grain-boundary diffusion of C along the Σ11 (113)[1-10] symmetric tilt boundary of fcc Ir by r2SCAN meta-GGA (remark: this method missed its lab check) -> energy of the substitutional C above the most stable state of C there 0.52 eV, energy of the interstitial C above the most stable state of C there 0.00 eV
diamond cubic Si (space group Fd-3m), Ce on Si's site by r²SCAN with HSE06 band edges (remark: not converged with the cell's size; a charge may not be stable; not checked against measurements) -> relaxation energy (hole capture at charge 0) 0.17 eV, mean phonon energy (hole capture at charge 0) 28 meV, lower bound on the Huang Rhys factor (hole capture at charge 0) 6.1, classical barrier to nonradiative capture (hole capture at charge 0) 0.33 eV, emission width at 300 K (hole capture at charge 0) 0.23 eV
H-covered Ge(001)-2×1, reaction Ga(CH3)3(g) + H* → Ga(CH3)2* + CH4(g) (exchange with a surface group; the two bonds swap partners) at a surface Sn atom next to Ge, periodic surface cell, 2.56 nm² by ωB97M-V//r²SCAN+rVV10 with a CCSD(T) cluster correction (remark: not checked against measurements) -> activation barrier (from the adsorbed state) 1.02 eV, transition-state energy (relative to the separated reactants) 0.42 eV, reverse barrier (from the adsorbed products) 1.84 eV, overall barrier (largest rise from any state to a later one, desorption included) 1.02 eV
post-reactive complex in the gas-phase reaction of Ta(CH3O)3(OH)2 with H2O to give Ta(CH3O)2(OH)3 and CH3OH, S = 0 by ωB97M-V//ωB97X-D3(BJ) (remark: not checked against measurements) -> enthalpy at 298 K relative to the separated reactants -44.0 kJ/mol
a-Ga-Zn-O (cation ratio Ga:Zn = 1:5), Zn atom (neighbours O at 1.89, 1.97 and 2.12 Å; H at 1.62 Å; nearest metal Zn at 2.77 Å; 1.62 Å from the defect) at interstitial H (charge -1; as H on metal; nearest metals Zn at 1.6 Å, Zn at 1.8 Å, Zn at 3.0 Å, Zn at 3.0 Å and Zn at 3.2 Å) by HSE06 on r²SCAN geometries (remark: such values missed their lab check; a learned potential made the glass; usually not the lowest form at this charge) -> quadrupole coupling C_Q of ⁶⁷Zn 40.5 MHz, field-gradient asymmetry η 0.31
the reactant complex of the gas-phase oxidative addition CoCl2 + H2O → CoH(OH)Cl2, quartet by PBE0-D3(BJ)//ωB97X-D3(BJ) (remark: not checked against measurements) -> enthalpy at 298 K relative to the separated reactants -75.9 kJ/mol
the gas-phase dissociation P(OH)(OiPr)2⁺ → P(OiPr)2⁺ + OH by ωB97M-V//ωB97X-D3(BJ) (remark: not checked against measurements) -> dissociation energy at 0 K 2.44 eV
AlN, Ca–Ge defect pair (Ca(Al)–Ge(Al)), charge -1, spin 1/2, about C1 symmetry, nucleus: Al with 4 N at 1.81 to 1.92 Å, 3.28 Å from the atom with the most spin by r²SCAN on HSE06 geometries (remark: this charge is never the stable one) -> quadrupole coupling eQVzz/h of ²⁷Al -4.74 MHz, net spin on the atom (in its Voronoi cell) 0.011 electrons
gaseous ethylamine (EtNH2), C atom (bonded to 2 H, N and C), isolated molecule by all-electron r²SCAN ΔSCF on r²SCAN+rVV10 geometries -> core-level C 1s binding-energy shift (relative to C bonded to 4 H in gaseous CH4) 0.65 eV
monoclinic HfO2 (space group P2_1/c), Mg–H defect pair (Mg(Hf)–H(i)), net spin moment: 1 μB for charge -2, 0 μB for charge -3, metastable defect configuration for charge -2 by HISS (remark: one charge is never the lowest (negative U); the pair isn't bound at some charges) -> mass-weighted displacement ΔQ between the charge states (-2/-3) 4.87 amu^½ Å, largest displacement of an atom between the charge states (-2/-3) 0.98 Å
rutile GeO2 (space group P4_2/mnm), Os substituting for Ge, charge 0, spin 1, about D2h symmetry, nucleus: Os with 6 O at 1.95 to 1.97 Å, part of the defect and with the most spin by HSE06 hybrid DFT (remark: transition-metal guests' couplings missed their lab check; much of the isotropic part may be the PAW potential's error; the PAW potential made test molecules' isotropic parts too large; the orbital term is left out, and may be large; the isotropic part lacks core polarization; in a test radical the isotropic part was over 25% off the all-electron value) -> isotropic ¹⁸⁹Os hyperfine coupling a -365 MHz
monoclinic Ga2O3, Fe–Mg defect pair (Fe(Ga)–Mg(Ga)), charge +1, spin 3/2, on the Ga site with 6 O at a mean 2.00 Å and the Ga site with 6 O at a mean 2.00 Å, about C1 symmetry, nucleus: O with 1 Fe at 1.75 Å, 1 Ga at 1.92 Å and 1 Mg at 2.17 Å, 1.75 Å from the atom with the most spin by r²SCAN on HSE06 geometries (remark: the ground state is unsure) -> quadrupole coupling eQVzz/h of ¹⁷O -6.07 MHz, net spin on the atom (in its Voronoi cell) 0.223 electrons
α-cristobalite SiO2(101) with a single-silanol density of 4.9 nm⁻², band of the bend of OH bonded to Si (mixed with the Si-O stretch of OH bonded to Si; motion of the slab's own bonds; the higher in wavenumber of 2 such; one mode per cell) at the reacting site after the step Hf-O-H* + TiCl4 → Hf-O-TiCl3* + HCl (earlier: HfCl4 binds at O-H and loses Cl as HCl, then H2O replaces the grafted group's Cl with OH, releasing HCl (three times)), supercell cross-section 1.6 nm² by rev-vdW-DF2 (remark: not checked against measurements; the product may have lower forms) -> infrared intensity (per cell, field normal to the surface) 24 km/mol
clean Ge(001)-(2×1) under −3.0% biaxial strain, neutral In atom on Ge's site, periodic surface cell, 1.20 nm² by rev-vdW-DF2//r²SCAN+rVV10 (remark: r2SCAN+rVV10 missed its lab check; includes a rearrangement of the surface) -> segregation energy from the ninth atomic layer to the third atomic layer (under a dimer row) (negative if favourable) -0.42 eV
a shorted capacitor of wurtzite Al0.67Sc0.33N (0001) between Ru-ended RuAl(001) electrodes, 8 cation planes thick, ordered alloy with zigzag chains of the rarer cation, CsCl-type RuAl strained to fit the film, abrupt single-domain model, polarized from bottom to top, with one N moved from the film's outermost layer into the electrode at the top interface, one per 83 Å², neutral cell, planes counted from the interface that the polarization points away from by r²SCAN+rVV10 (remark: not checked against measurements; the electrode is strained by up to 5.5%) -> defect-induced band shift relative to the Fermi level in cation plane 7 -0.27 eV, defect-induced band shift relative to the Fermi level in cation plane 8 -0.15 eV
the reaction SiHN(CH3)2* → SiN(CH3)2* + H* on Sc/Si-terminated ScSi(010) (axes c < a < b) by harmonic transition-state theory on RPBE//rev-vdW-DF2 -> log10 of the forward rate constant in s⁻¹ (200 °C) 9.1, log10 of the forward rate constant in s⁻¹ (300 °C) 9.9, log10 of the forward rate constant in s⁻¹ (400 °C) 10.4, log10 of the backward rate constant in s⁻¹ (300 °C, per site at unit coverages) 7.4
the aqueous conversion of [Co(C6H18N4)(H2O)2]²⁺ (octahedral, quartet, ligand bound by 4 amine N) to [Co(C6H18N4)(H2O)]²⁺ (trigonal bipyramidal, quartet, ligand bound by 4 amine N), balanced by liquid water; ligand, in any protonation state: triethylenetetramine by r²SCAN-D4/SMD//B3LYP-D4 with no outer waters (remark: not checked against measurements) -> standard Gibbs energy change at 25 °C -0.4 kJ/mol
cubic Au (space group Fm-3m), freestanding 0.71 nm thick membrane with (111) surface orientation, made, thickness: 3 atomic layers, top-side adsorbate: ordered Cl at 6.8 atoms/nm², temperature: 300 K, transport direction: [1-21] by PBEsol + non-self-consistent spin-orbit coupling on rescaled r²SCAN geometries (remark: not checked against measurements; the adsorbed atoms are so close that they probably repel and overlap) -> ballistic conductance per width (Fermi level shifted by -0.2 eV) 7.20 G₀/nm, ballistic conductance per width (Fermi level shifted by -0.1 eV) 7.69 G₀/nm, ballistic conductance per width (Fermi level shifted by +0.1 eV) 6.76 G₀/nm, ballistic conductance per width (Fermi level shifted by +0.2 eV) 6.85 G₀/nm
amorphous InGaZnO_x (In/Ga/Zn molar ratio 1/1/2), H atom (of a hydroxyl; nearest O at 0.966 and 2.97 Å; its O has Zn at 2.04 Å (which has 4 O), Zn at 2.07 Å (4 O), In at 2.36 Å (5 O)) at an O vacancy holding two H (charge +2; as one H on metal and a hydroxyl; the missing O was bonded to 1 In, 1 Ga and 2 Zn; nearest metals Zn at 2.0 Å, Zn at 2.0 Å, In at 2.2 Å, Ga at 2.4 Å and Zn at 3.4 Å) by r2SCAN meta-GGA (remark: such values missed their lab check, which had only other elements; a learned potential made the glass) -> quadrupole coupling C_Q of ²H 0.306 MHz, field-gradient asymmetry η 0.01
GaN(0001) with an overlayer of Al2O3, O atom (bonded to 3 Al at 1.73 to 1.86 Å; 3.0 Å from the defect's centre; 2.9 Å into the amorphous Al2O3 from the interface at the Ga face (0001) of GaN) at an O vacancy with added H (charge +1; 0.7 Å into the amorphous Al2O3 from the interface at the Ga face (0001) of GaN) in a stack by PBEsol ΔSCF on HSE06 geometries (remark: atoms' shifts narrowly missed their lab check; one small model of the interface; the glass has partly ordered) -> core-level O 1s binding-energy shift (relative to the same atom without the defect) 0.54 eV, initial-state part of the O 1s shift (relative to the same atom without the defect) 0.57 eV, final-state (screening) part of the O 1s shift (relative to the same atom without the defect) -0.03 eV
reaction of adsorbed NH3 with adsorbed Cl to form adsorbed NH2 and adsorbed HCl on the Si-terminated (110) facet of Mo5Si3 by harmonic transition-state theory on r²SCAN+rVV10//rev-vdW-DF2 (remark: the same calculation in rev-vdW-DF2 missed its lab check on barriers) -> log10 of the forward rate constant in s⁻¹ (200 °C, per site at unit coverages) -3.2, log10 of the forward rate constant in s⁻¹ (300 °C, per site at unit coverages) -0.5, log10 of the forward rate constant in s⁻¹ (400 °C, per site at unit coverages) 1.5, log10 of the backward rate constant in s⁻¹ (300 °C, per site at unit coverages) 7.9
cubic TaC (space group Fm-3m), freestanding 2.97 nm thick membrane with (111) surface orientation, made, 23-atomic-layer slab, Ta termination on both surfaces, 300 K, current ∥ [10-1] by PBEsol on rescaled r²SCAN geometries (remark: not checked against measurements) -> ballistic conductance per width (Fermi level shifted by -0.2 eV) 23.7 G₀/nm, ballistic conductance per width (Fermi level shifted by -0.1 eV) 23.9 G₀/nm, ballistic conductance per width (Fermi level shifted by +0.1 eV) 21.6 G₀/nm, ballistic conductance per width (Fermi level shifted by +0.2 eV) 24.8 G₀/nm
θ-CuAl2 symmetric tilt grain boundary (112)[1-10] with substitutional Mo on Al sites, areal solute density 1.21 atoms/nm² by r2SCAN meta-GGA (remark: may include another fault beside the boundary; a lower structure may exist) -> shortest Mo-Al distance 2.68 Å, shortest Mo-Cu distance 2.77 Å, expansion normal to the boundary, relative to the clean one -0.05 Å
single gas-phase pair of neutral La and Re atoms, lowest electronic state found, positive when Re carries the partial positive charge by scalar-relativistic r²SCAN -> dipole moment (0.4 Å apart) -3.51 D, dipole moment (0.45 Å apart) -4.86 D, dipole moment (0.5 Å apart) -2.85 D, dipole moment (0.6 Å apart) -0.72 D, dipole moment (0.7 Å apart) -5.90 D, dipole moment (0.8 Å apart) -3.39 D